Q: What does r2SCAN+rVV10 give for the WN (10-10)/CdZnTe2 (001) [zincblende (100)] interface (remark: this method failed a lab check: work of separation)?
A: The interfacial work of separation is 0.377 J/m².

Task: estimate the r2SCAN+rVV10 result for the InGaP2 (112) [zincblende (110)]/CuGaSe2 (110) interface, coincidence cell 2.
Answer: interfacial work of separation 1.47 J/m², shortest interatomic distance across the interface 2.21 angstrom and interface dipole (ID) -0.137 eV

Task: estimate the r2SCAN+rVV10 result for the Nb (110)/CdTe (110) interface (remark: this method failed a lab check: work of separation).
Answer: interfacial work of separation 1.91 J/m²

Task: estimate the r2SCAN+rVV10 result for P4/mmm TiAl(110) on I4mm BaSrTi2O6(110) [perovskite (100)] (remark: this method failed a lab check: work of separation).
Answer: interfacial work of separation 2.59 J/m²

Task: estimate the r2SCAN+rVV10 result for the BaCu2S2 (100)/BaZrO3 (100) interface.
Answer: interfacial work of separation 1.24 J/m², shortest interatomic distance across the interface 1.81 angstrom and interface dipole (ID) 2.39 eV

Task: estimate the r2SCAN+rVV10 result for Ibam Ti6Ge5(110) on Immm Na2PtO2(011) (remark: this method failed a lab check: work of separation).
Answer: interfacial work of separation 0.946 J/m²

Q: What does r2SCAN+rVV10 give for the NaInS2 (10-11)/YOF (0001) interface?
A: The interfacial work of separation is 0.382 J/m², the shortest interatomic distance across the interface is 2.23 angstrom and the interface dipole (ID) is -0.337 eV.

Q: What does r2SCAN+rVV10 give for the HoTl (110)/Ni2B (211) interface?
A: The interfacial work of separation is 3.34 J/m², the shortest interatomic distance across the interface is 2.51 angstrom and the ΔΦ (HoTl relative to Ni2B) is -1.45 eV.